Calculated properties

*CH₂CHCHCH → *CH₂CHCCH + *H over Ru(101̄5)
functional: optB88-vdW//rev-vdW-DF2
remark: not checked against measurements
energy change of the surface reaction, each species adsorbed on its own: -0.49 eV